Calculated properties

Crystal  System  Theory  Remark  Result
SiF3I(a) → SiF3(a) + I(a) on the Si-terminated (111) face of NiSi2  -  rev-vdW-DF2  not checked against measurements  energy of reaction with all species adsorbed separately -1.04 eV
CCH2CH2C* + O* -> CCH2CHC* + OH* on Ir (211)  -  r2SCAN+rVV10//rev-vdW-DF2  not checked against measurements  energy of reaction with all species adsorbed separately 0.17 eV
the reaction CH3C(CH)CHC(CH2)CH3* + O* → CH3C(C)CHC(CH2)CH3* + OH* on Ru(0001)  -  RPBE//rev-vdW-DF2  not checked against measurements  energy of reaction with all species adsorbed separately 0.26 eV
methylated a-SiO2 representing SiOCH, with surface densities of 2.8 nm⁻² for Si-CH3 and 1.4 nm⁻² for OH  reaction O-H* + SiMe(NMe2)3 → O-SiMe(NMe2)2* + HNMe2 (SiMe(NMe2)3 = tris(dimethylamino)(methyl)silane), 1.45 nm² surface unit cell  ωB97M-V//r2SCAN+rVV10  not checked against measurements; one patch of a glass that a learned potential made; the slab may have a lower form  ΔE, separated reactants → adsorbed products -1.61 eV; reaction energy from the separated reactants to the separated products -1.20 eV; by-product desorption energy 0.41 eV
a-Ta2O5 with a surface OH coverage of 4.7 per nm²  reaction O-[C5H13O2Si]* + MoO2Cl2 → O-MoO2Cl* + [C5H13O2Si]Cl at a full inhibitor layer of trimethoxy(propyl)silane (bound by Si(nPr)(OMe)3 + H* → SiC5H13O2* + CH4O; 1.6 per nm²), less one molecule per cell,, 1.27 nm² surface unit cell  optB88-vdW//r2SCAN+rVV10  not checked against measurements; one patch of a glass that a learned potential made; the separated products may be too high; the slab has a lower form  reaction energy from the separated reactants to the separated products 0.76 eV
conversion of the adsorbed acetylacetonate complex Al(acac)Cl to Al(acac)* and Cl* on CoAl(110) terminated by a mixed aluminum–cobalt layer  acac: acetylacetonate  r2SCAN+rVV10//rev-vdW-DF2  this method puts whole depositions too far uphill; the program warned about an electronic state; the slab's lower magnetic state isn't used  energy of reaction with all species adsorbed separately 0.12 eV
otherwise clean silicon (001)-2×1 surface with one carbon atom just beneath the site  reaction PH2* → PH* + H* (decomposition of an adsorbed fragment; the group's H moves to a surface Si atom that is three or more bonds from its site, and its P atom bonds to a surface Si atom that is two bonds from its site) at the two atoms of one dimer (Si-PH2 and Si-H), surface cell area 2.36 nm²  HSE06-D3(BJ)//r2SCAN+rVV10  not checked against measurements; the initial surface has a lower form  E_rxn -1.46 eV; reaction energy to the product at the most stable site found -1.52 eV
NH2(a) → NH(a) + H(a) on the Al-terminated (110) face of Al3Ta  -  r2SCAN+rVV10//rev-vdW-DF2  not checked against measurements  energy of reaction with all species adsorbed separately 0.40 eV
surface reaction CH4* → CH3* + H* on the Si-terminated IrSi(011) surface (axes b < a < c)  -  r2SCAN+rVV10//rev-vdW-DF2  not checked against measurements  energy of reaction with all species adsorbed separately -0.71 eV
bare TiN(100) slab  reaction SiH3(nBu) → SiH2(nBu)* + H* (SiH3(nBu) = butylsilane), 1.16 nm² surface unit cell  RPBE//r2SCAN+rVV10  not checked against measurements  ΔE, separated reactants → adsorbed products 0.87 eV
bare C54-TiSi2(001)  reaction HfCl4 → HfCl3* + Cl* at a full inhibitor layer of ethanol (bound by EtOH → C2H5O* + H*; 5.1 per nm²), 1.57 nm² cell  optB88-vdW//r2SCAN+rVV10  not checked against measurements; other bonds change too; the inhibitors move aside, over an unknown barrier; the slab has a lower form  ΔE, separated reactants → adsorbed products 0.25 eV
reaction Ni(CH2CHCH2)(Cp)* + H* → Ni(CH2CHCH2)* + CpH* on Al/Ni-terminated NiAl(110)  -  optB88-vdW//rev-vdW-DF2  this method puts whole depositions too far uphill  energy of reaction with all species adsorbed separately -0.47 eV
amorphous Si3N4 with 4.3 NH2 and 4.3 NH per nm²  reaction [CH3O3S]* + MoCl5 → Cl* + [CH3O3S]MoCl4 at a full inhibitor layer of methanesulfonic acid (bound by MeSO3H + NH2* → CH3SO3* + NH3; 3.4 per nm²), less one molecule per cell,, 1.16 nm² cell  HSE06-D3(BJ)//r2SCAN+rVV10  not checked against measurements; its edge-sharing tetrahedra may be unusually reactive; one patch of a glass that a learned potential made; the slab has a lower form  reaction energy from the separated reactants to the separated products 0.57 eV
the reaction HCl* → Cl* + H* on Co/Si-terminated CoSi(100)  -  rev-vdW-DF2  not checked against measurements  energy of reaction with all species adsorbed separately -0.93 eV
transfer of N(CH3)2 from adsorbed Al(N(CH3)2)Cl to the Al-terminated RuAl(100) surface leaving adsorbed AlCl  -  optB88-vdW//rev-vdW-DF2  this method puts whole depositions too far uphill  energy of reaction with all species adsorbed separately 0.72 eV
bare W(110)  reaction MoO2Cl2 → MoO2Cl* + Cl* at a full inhibitor layer of butanal (bound by butanal → C4H7O* + ½ H2; 4.0 per nm²), less one molecule per cell,, 1.48 nm² cell  rev-vdW-DF2//r2SCAN+rVV10  not checked against measurements  ΔE, separated reactants → adsorbed products -3.60 eV